{"formula": "bare Mo(110) versus amorphous SiO2 with 4.1 F per nm²", "case": "initial uptake of Mo(CO)6 with no inhibitor, 10 Pa precursor partial pressure", "xc": "transition-state theory on r2SCAN+rVV10 (no better than guessing on published processes)", "remark": "this method missed its lab check on sticking probabilities; first steps on ideal surfaces, not a film's selectivity; one patch of a glass that a learned potential made; the slab has a lower form; this approach missed its lab check on selectivity; uptake on Mo(110) may be too high; uptake on fluorinated SiO2 may be too low", "log10 of the uptake rate on Mo(110) over that on fluorinated SiO2 (150 °C)": 15.3, "log10 of the uptake rate on Mo(110) over that on fluorinated SiO2 (250 °C)": 12.9, "log10 of the uptake rate on Mo(110) over that on fluorinated SiO2 (350 °C)": 11.3}